{"formula": "3C-SiC", "sg": "F-43m", "case": "C on Si's site next to O on C's site, 3C polytype, charge +1, spin 1/2, about C3v symmetry", "xc": "PBEsol on HSE06 geometries", "sum of C atomic spin populations [electrons]": 0.46, "sum of O atomic spin populations [electrons]": 0.01, "sum of Si atomic spin populations [electrons]": 0.52}